DFT results

compound, system, functional, remark, result
Ga-Zn-O in the amorphous phase (Ga:Zn at. ratio 5:1), "O atom (bonded to 2 Ga and 1 Zn; 3.37 Å from the defect) at an O vacancy (charge +2; the missing O was bonded to 3 Ga; nearest metals Ga at 2.0 Å, Ga at 2.2 Å, Ga at 2.2 Å, Ga at 3.1 Å and Ga at 3.6 Å)", LAK on r2SCAN geometries, such values missed their lab check; a learned potential made the glass, C_Q(¹⁷O) 4.78 MHz
In-Zn-O in the amorphous phase (In:Zn at. ratio 1:3), "O atom (bonded to 2 In and 2 Zn; 3.71 Å from the defect) at interstitial H (charge -1; as a hydroxyl; nearest metals Zn at 2.5 Å, Zn at 2.6 Å, Zn at 2.7 Å, Zn at 2.7 Å and In at 2.9 Å)", r2SCAN, "such values missed their lab check; a learned potential made the glass; it may ionize in a larger cell; metals trap two of the electrons, and in HSE06 such forms are almost never as stable as charge +1; includes a lasting rearrangement of the glass", C_Q(¹⁷O) -2.45 MHz; quadrupolar asymmetry parameter ηQ 0.76
In-Ga-O in the amorphous phase (In:Ga at. ratio 3:1), "O atom (bonded to 2 In and 1 Ga; 2.51 Å from the defect) at interstitial H (charge -1; as a hydroxyl; nearest metals In at 2.5 Å, Ga at 2.7 Å, In at 2.8 Å, In at 2.8 Å and In at 3.1 Å)", LAK on r2SCAN geometries, "such values missed their lab check; a learned potential made the glass; metals trap two of the electrons, and in HSE06 such forms are almost never as stable as charge +1", C_Q(¹⁷O) 5.59 MHz
a-InGaZnO₄, "O atom (bonded to 1 In, 1 Ga and 1 Zn; 2.58 Å from the defect) at an O vacancy holding one H (charge -1; as H on metal; the missing O was bonded to 3 In and 1 Zn; nearest metals In at 2.1 Å, In at 2.1 Å, In at 2.4 Å, Zn at 2.4 Å and Zn at 3.0 Å)", r2SCAN, "such values missed their lab check; a learned potential made the glass; it may ionize in a larger cell; metals trap two of the electrons, and in HSE06 such forms are almost never as stable as charge +1", C_Q(¹⁷O) 4.50 MHz; quadrupolar asymmetry parameter ηQ 0.72
amorphous 1:2:1 indium-gallium-zinc oxide, "O atom (bonded to 1 In, 2 Ga and 1 Zn; to 2 Ga and 1 Zn without the defect; 2.00 Å from the defect) at an O vacancy with one H 3.3 Å away (charge -1; as H on metal; the missing O was bonded to 2 Ga and 1 Zn; the metals nearest to the vacant site are In at 1.5 Å, Ga at 1.8 Å, Zn at 2.1 Å, In at 3.2 Å and Ga at 3.3 Å)", r2SCAN, "such values missed their lab check; a learned potential made the glass; metals trap two of the electrons, and in HSE06 such forms are almost never as stable as charge +1", C_Q(¹⁷O) 3.43 MHz; quadrupolar asymmetry parameter ηQ 0.62
Ga-Zn-O in the amorphous phase (Ga:Zn at. ratio 1:1), "O atom (bonded to 2 Ga and 1 Zn; 3.54 Å from the defect) at an O vacancy with one H 3.9 Å away (charge -1; as H on metal; the missing O was bonded to 3 Ga; the metals nearest to the vacant site are Ga at 1.3 Å, Ga at 1.5 Å, Zn at 1.8 Å, Zn at 3.2 Å and Zn at 3.3 Å)", HSE06 on r2SCAN geometries, such values missed their lab check; a learned potential made the glass; metals trap two of the electrons, C_Q(¹⁷O) 5.85 MHz
amorphous 3:2:1 indium-gallium-zinc oxide, "O atom (bonded to 1 In and 2 Ga at 1.84 to 2.08 Å), pristine, quenched model 3", r2SCAN with semicore states, such values missed their lab check; a learned potential made the glass, C_Q(¹⁷O) 4.07 MHz
amorphous In-Ga oxide (In:Ga = 2:1), "O atom (bonded to 3 In and 1 Ga; 3.50 Å from the defect) at interstitial H (charge -1; as a hydroxyl; nearest metals In at 2.4 Å, Ga at 2.4 Å, In at 2.6 Å, In at 2.6 Å and In at 3.1 Å)", r2SCAN, "such values missed their lab check; a learned potential made the glass; metals trap two of the electrons, and in HSE06 such forms are almost never as stable as charge +1; includes a lasting rearrangement of the glass", C_Q(¹⁷O) 1.85 MHz; quadrupolar asymmetry parameter ηQ 0.12
amorphous 1:1:4 indium-gallium-zinc oxide, "O atom (bonded to 3 Zn; to 4 Zn without the defect; 3.34 Å from the defect) at an O vacancy with one H 3.4 Å away (charge -1; as H on metal; the missing O was bonded to 1 Ga and 2 Zn; the metals nearest to the vacant site are Zn at 1.6 Å, Zn at 1.7 Å, Zn at 2.1 Å, Zn at 2.2 Å and Zn at 3.3 Å)", r2SCAN, "such values missed their lab check; a learned potential made the glass; it may ionize in a larger cell; metals trap two of the electrons, and in HSE06 such forms are almost never as stable as charge +1; includes a lasting rearrangement of the glass", C_Q(¹⁷O) 4.34 MHz; quadrupolar asymmetry parameter ηQ 0.54
amorphous In-Ga oxide (In:Ga = 1:2), "O atom (bonded to 2 In and 1 Ga; to 1 In and 2 Ga without the defect; 2.45 Å from the defect) at interstitial H (charge -1; as a hydroxyl; nearest metals Ga at 2.3 Å, Ga at 2.4 Å, Ga at 2.6 Å, Ga at 3.0 Å and In at 3.3 Å)", HSE06 on r2SCAN geometries, "such values missed their lab check; a learned potential made the glass; metals trap two of the electrons, and in HSE06 such forms are almost never as stable as charge +1", C_Q(¹⁷O) -5.08 MHz
In-Zn-O in the amorphous phase (In:Zn at. ratio 1:2), "O atom (bonded to 1 In and 3 Zn; 2.42 Å from the defect) at an O vacancy (charge +2; the missing O was bonded to 4 Zn; nearest metals Zn at 2.0 Å, Zn at 2.4 Å, Zn at 2.8 Å, Zn at 2.8 Å and Zn at 3.1 Å)", r2SCAN, such values missed their lab check; a learned potential made the glass; includes a lasting rearrangement of the glass, C_Q(¹⁷O) 4.16 MHz; quadrupolar asymmetry parameter ηQ 0.14
amorphous 1:4:1 indium-gallium-zinc oxide, "O atom (bonded to 2 Ga; to 3 Ga without the defect; 2.62 Å from the defect) at an O vacancy holding two H (charge +2; as one H on metal and a hydroxyl; the missing O was bonded to 2 Ga and 1 Zn; nearest metals Ga at 1.8 Å, Ga at 1.9 Å, Zn at 2.6 Å, Ga at 2.9 Å and Ga at 3.7 Å)", r2SCAN, such values missed their lab check; a learned potential made the glass, C_Q(¹⁷O) 5.46 MHz; quadrupolar asymmetry parameter ηQ 0.73
amorphous 2:3:1 indium-gallium-zinc oxide, "O atom (bonded to 2 Ga and 1 Zn; 1.89 Å from the defect) at interstitial H (charge +1; as a hydroxyl; nearest metals Ga at 2.4 Å, In at 2.5 Å, Ga at 2.5 Å, Ga at 2.8 Å and Ga at 3.0 Å)", LAK on r2SCAN geometries, such values missed their lab check; a learned potential made the glass; includes a lasting rearrangement of the glass, C_Q(¹⁷O) 3.86 MHz
amorphous 1:3:6 indium-gallium-zinc oxide, "O atom (bonded to 2 Ga and 1 Zn at 1.82 to 1.98 Å), pristine, quenched model 8", LAK on r2SCAN geometries, such values missed their lab check; a learned potential made the glass, C_Q(¹⁷O) 5.09 MHz
amorphous 10:1:1 indium-gallium-zinc oxide, "O atom (bonded to 4 In; 2.80 Å from the defect) at an O vacancy (charge 0; the missing O was bonded to 4 In; nearest metals In at 1.8 Å, In at 2.0 Å, In at 2.4 Å, In at 2.7 Å and In at 3.9 Å)", LAK on r2SCAN geometries, such values missed their lab check; a learned potential made the glass, C_Q(¹⁷O) -2.26 MHz
amorphous In-Zn oxide (In:Zn = 5:1), "O atom (bonded to 2 In and 1 Zn; 3.52 Å from the defect) at an O vacancy (charge +2; the missing O was bonded to 3 In and 1 Zn; nearest metals Zn at 1.3 Å, In at 2.3 Å, In at 2.4 Å, In at 2.9 Å and Zn at 3.2 Å)", r2SCAN, such values missed their lab check; a learned potential made the glass; includes a lasting rearrangement of the glass, C_Q(¹⁷O) -4.29 MHz; quadrupolar asymmetry parameter ηQ 0.74
In-Zn-O in the amorphous phase (In:Zn at. ratio 1:5), "O atom (bonded to 2 In and 2 Zn; 3.02 Å from the defect) at an O vacancy holding one H (charge +1; as H on metal; the missing O was bonded to 4 Zn; nearest metals Zn at 1.9 Å, Zn at 2.0 Å, Zn at 2.1 Å, Zn at 2.1 Å and Zn at 3.5 Å)", HSE06 on r2SCAN geometries, such values missed their lab check; a learned potential made the glass, C_Q(¹⁷O) 2.65 MHz
In-Ga-O in the amorphous phase (In:Ga at. ratio 1:5), "O atom (bonded to 3 Ga; 2.72 Å from the defect) at an O vacancy holding one H (charge +1; as H on metal; the missing O was bonded to 3 Ga; nearest metals Ga at 1.8 Å, Ga at 2.0 Å, Ga at 2.1 Å, Ga at 3.1 Å and Ga at 3.6 Å)", HSE06 on r2SCAN geometries, such values missed their lab check; a learned potential made the glass, C_Q(¹⁷O) 5.06 MHz
Ga-Zn-O in the amorphous phase (Ga:Zn at. ratio 1:5), "O atom (bonded to 2 Ga and 2 Zn at 1.89 to 2.12 Å), pristine, quenched model 3", r2SCAN with semicore states, "such values missed their lab check; a learned potential made the glass; the sign means little, as η is near 1", C_Q(¹⁷O) 2.18 MHz
amorphous 4:1:1 indium-gallium-zinc oxide, "O atom (bonded to 2 In and 1 Ga; 3.17 Å from the defect) at interstitial H (charge -1; as a hydroxyl; nearest metals Ga at 2.5 Å, Ga at 2.5 Å, In at 2.6 Å, In at 2.7 Å and In at 2.8 Å)", r2SCAN, "such values missed their lab check; a learned potential made the glass; the structure isn't a minimum in HSE06; metals trap two of the electrons, and in HSE06 such forms are almost never as stable as charge +1", C_Q(¹⁷O) 5.23 MHz; quadrupolar asymmetry parameter ηQ 0.60
a-In₂O₃, "O atom (bonded to 4 In at 2.09 to 2.23 Å), pristine, quenched model 7", r2SCAN with semicore states, such values missed their lab check; a learned potential made the glass, C_Q(¹⁷O) -2.48 MHz
Ga-Zn-O in the amorphous phase (Ga:Zn at. ratio 2:1), "O atom (bonded to 2 Ga and 1 Zn; 2.93 Å from the defect) at interstitial H (charge -1; as H on metal; nearest metals Ga at 1.5 Å, Ga at 3.3 Å, Zn at 3.3 Å, Ga at 3.3 Å and Ga at 3.4 Å)", r2SCAN, such values missed their lab check; a learned potential made the glass; usually not the lowest form at this charge; includes a lasting rearrangement of the glass, C_Q(¹⁷O) 6.20 MHz; quadrupolar asymmetry parameter ηQ 0.41
amorphous 5:1:6 indium-gallium-zinc oxide, "O atom (bonded to 1 In and 3 Zn; 3.11 Å from the defect) at interstitial H (charge -1; as a hydroxyl; nearest metals Zn at 2.2 Å, Zn at 2.4 Å, In at 2.5 Å, Zn at 2.7 Å and In at 2.7 Å)", HSE06 on r2SCAN geometries, "such values missed their lab check; a learned potential made the glass; it may ionize in a larger cell; metals trap two of the electrons, and in HSE06 such forms are almost never as stable as charge +1; the sign means little, as η is near 1", C_Q(¹⁷O) -3.54 MHz
amorphous 3:1:2 indium-gallium-zinc oxide, "O atom (bonded to 3 In and 1 Zn; 2.76 Å from the defect) at an O vacancy holding one H (charge -1; as H on metal; the missing O was bonded to 1 In, 1 Ga and 2 Zn; nearest metals Ga at 2.0 Å, Zn at 2.1 Å, Zn at 2.1 Å, In at 2.5 Å and Ga at 3.3 Å)", LAK on r2SCAN geometries, "such values missed their lab check; a learned potential made the glass; it may ionize in a larger cell; metals trap two of the electrons, and in HSE06 such forms are almost never as stable as charge +1", C_Q(¹⁷O) -2.15 MHz